compound	space group	system	method	remark	result
aluminium nitride	P6₃mc	wurtzite structure, in shear on (10-10) along [-12-10], other stresses relaxed	r2SCAN	this method missed its lab check	ideal shear strength (first maximum of the true stress) 19.9 GPa; theoretical shear strength normalised by the shear modulus 0.146
CH4 adsorbed on β-Si3N4(0001) with 6.0 F and 6.0 NH per nm²	-	coverage 0.67 per nm², intact	r²SCAN+rVV10	-	net QTAIM charge of the adsorbate 0.02 e; adsorption-induced vacuum level shift -0.07 eV
methylated amorphous SiO2 (a model of SiOCH), with 2.8 Si-CH3 and 1.4 OH per nm²	-	dicarbonyl(methylcyclopentadienyl)(nitrosyl)molybdenum adsorbed, 1.45 nm² cell, gas at 10 Pa	transition-state theory on rev-vdW-DF2//r²SCAN+rVV10	not checked against measurements; one patch of a glass that a learned potential made; the slab may have a lower form	log10(θ) at adsorption-desorption equilibrium for the intact molecule, 250 °C, reactions ignored -8.5
gaseous Ti(C5Me5)	-	name: (pentamethylcyclopentadienyl)titanium	ωB97M-V//ωB97X-D3(BJ)	the doublet is spin-contaminated, so the true gap may differ much; a ground state's spin is unsure	electronic energy of the S = 1/2 state relative to the S = 3/2 state 0.03 eV
elementary step AlH₂* → AlH* + H* at the Al/Sc-terminated (111) surface of Al₃Sc	-	-	harmonic transition-state theory on optB88-vdW//rev-vdW-DF2	the same calculation in rev-vdW-DF2 missed its lab check on barriers	log10 kf(200 °C) in s⁻¹ 8.1; log10 kf(300 °C) in s⁻¹ 9.0; log10 kf(400 °C) in s⁻¹ 9.6; base-10 logarithm of the per-site reverse rate constant in s⁻¹ at 300 °C and unit coverages 8.4
cobalt monoxide	R3m	-	r²SCAN+rVV10//rev-vdW-DF2	not checked against measurements; has imaginary modes; open d shells are described poorly without a U	Gibbs free energy of formation at 200 °C from solid Co and O₂ gas at 1 bar (harmonic approximation) -0.983 eV per atom; Gibbs free energy of formation at 300 °C from solid Co and O₂ gas at 1 bar (harmonic approximation) -0.946 eV per atom; Gibbs free energy of formation at 400 °C from solid Co and O₂ gas at 1 bar (harmonic approximation) -0.910 eV per atom
3C-carborundum	-	Pd interstitial, in the lowest form on its migration path	PBEsol	a rival form or path lies close; not checked against measurements	one third of the trace of the isotropic elastic dipole tensor, Tr(P)/3, in the 0 charge state (positive if the defect expands the lattice) 24.1 eV
gaseous pentacarbonyliron (Fe(CO)5)	-	C atom (bonded to O and Fe; the higher in binding energy of 2 such; one of 2 alike), isolated molecule	r²SCAN+rVV10	-	interatomic distance between bonded C and O atoms 1.14 angstrom; interatomic distance between bonded C and Fe atoms 1.79 angstrom
the aqueous cleavage of the Ge-Si bond of GeHF2-SiH3 (a cluster model of SiGe) by F⁻	-	3 further explicit waters, etchant at 1 mol/L, an alternative to the lowest path found, associative path	ωB97M-V/SMD//B3LYP-D4	this method missed its lab check; rough, as a constrained structure stands in for a saddle; ωB97M-V's barriers for Ge and SiGe are far above those from measured etch rates	effective activation Gibbs energy at 25 °C (maximum rise above the lowest preceding minimum, reactants included) 150.4 kJ/mol
gaseous IrCp(CO)(CNMe)	-	name: carbonyl(cyclopentadienyl)(methyl isocyanide)iridium	r²SCAN-D4//ωB97X-D3(BJ)	not checked against measurements; the ion is at best metastable	vertical detachment energy of the anion 1.28 eV
InGaZnO₄ (amorphous, low density, 4.75 g/cm³)	-	O atom (bonded to 3 In; 3.14 Å from the defect) at an O vacancy (charge +2; the missing O was bonded to 2 In and 1 Zn; nearest metals In at 2.2 Å, Zn at 2.3 Å, In at 2.4 Å, Ga at 3.2 Å and In at 3.5 Å)	HSE06 on r²SCAN geometries	such values missed their lab check; a learned potential made the glass; includes a lasting rearrangement of the glass	¹⁷O quadrupole coupling constant (C_Q) 6.07 MHz
surface reaction NH₃* + O* ⟶ NH₂* + OH* on the Mo(110) slab	-	-	harmonic transition-state theory on rev-vdW-DF2	this method missed its lab check on barriers; the barrier may be too low, as DFT didn't follow the whole path; a lower minimum lies just before the saddle	log10 of the forward reaction rate per site in s⁻¹ at unit coverages and 200 °C 3.1; log10 of the forward reaction rate per site in s⁻¹ at unit coverages and 300 °C 4.7; log10 of the forward reaction rate per site in s⁻¹ at unit coverages and 400 °C 5.8
single Rh atom on free-standing monolayer 1H-WS₂ with a single W vacancy	-	-	RPBE on r²SCAN+rVV10 geometries	not checked against measurements; leaving the opening costs more	through-plane migration barrier across the sheet from the deepest site 3.45 eV
hafnon (hafnium orthosilicate)	-	H–H defect pair (Hᵢ–Hᵢ), charge -2	r2SCAN	such values missed their lab check; the frozen core may make Si's shifts 10 to 20% too large	initial-state Si 2p core-level shift ΔEB with respect to the perfect crystal for the atom at 1.1 Å from the defect centre -1.11 eV; initial-state Si 2p core-level binding-energy shift relative to the perfect crystal, averaged over 2 atoms 2.7 Å from the defect center -0.52 eV
Mo at the Σ5 (210)[001] symmetric tilt grain boundary in fcc Cu	-	one solute atom per 0.86 nm²	r2SCAN	not checked against measurements	surface segregation energy from a substitutional site in bulk Cu, solute left at its as-cleaved site (negative if bound) 0.39 eV
cobalt monoaluminide	Pm-3m	S interstitial, most stable site, S next to 4 Co and 2 Al, S taken from S2 gas	r2SCAN	not checked against measurements; run without spin, though r2SCAN would give the crystal moments; the small cell strains the interstitial, raising its energy	solution energy without ZPE correction 5.41 eV; zero-point-corrected energy of solution ΔE_sol 5.47 eV